DFT results

r²SCAN predicts that orthorhombic W2Co3Al [Cmmm] (under biaxial strain of -3.6% in the (001) plane, other dimensions fixed) has a density of states N(E) averaged over approximately EF ± 0.2 eV of 0.687 states/eV per atom, an E_strain of 67.31 meV/atom and a mean in-plane stress σ∥ (positive = tensile) of -26.27 GPa.
r²SCAN gives monoclinic AuAsTe4 [C2/m] (P = 4.5 GPa) a density of states N(E) averaged over approximately EF ± 0.2 eV of 0.439 states/eV per atom.
r²SCAN predicts that hexagonal ScTi2B6 [P6/mmm] (keeping the ScV2B6 lattice) has a density of states N(E) averaged over approximately EF ± 0.2 eV of 0.169 states/eV per atom.
DFT-LDA gives orthorhombic V5Ru [Cmmm] (-1.5% biaxial strain parallel to (100)) a density of states N(E) averaged over approximately EF ± 0.2 eV of 0.907 states/eV per atom.